Simulation summary

C₈H₆F₃N₅O₂ in No. 2 / r²SCAN+rVV10 / effective mass of electrons along the crystallographic a axis 2.1 m₀
CoFe2Br8 in C2/m / r²SCAN+U+rVV10 / electron mass parallel to the b-axis 11 m₀ / electron effective mass along a direction 16° from [101] 12 m₀
NaCa2GaF8 in Cmmm / DFT (r2SCAN) / electron mass parallel to the b-axis 0.57 m₀ / m_e* along c 0.61 m₀ / effective mass of electrons along the crystallographic a axis 0.64 m₀
CeV2O6(IO3) in Pbcm / DFT (r2SCAN) / m_e* along c 8.1 m₀
NaBiIn4S8 in R3m / r²SCAN+rVV10 / in-plane electron effective mass m*_ab 0.19 m₀ / m_e* along c 0.15 m₀
C₁₄H₄S₁₂ in No. 2 / r²SCAN+rVV10 / effective electron mass along a direction 17° from [010] 1.5 m₀ / conduction-band effective mass at 28° from the a axis 4.1 m₀ / electron m* at 14° relative to the a–b plane normal 17 m₀
TiMo(PO₄)₃ in No. 161 / r²SCAN+U / in-plane electron effective mass m*_ab 8.8 m₀ / m_e* along c 5.4 m₀
KTeS3 in P-1 / r²SCAN+rVV10 / effective electron mass along a direction 6° from [010] 0.29 m₀ / electron effective mass along a direction 9° from [101] 0.43 m₀ / electron effective mass along a direction 13° from [11̄1̄] 2.4 m₀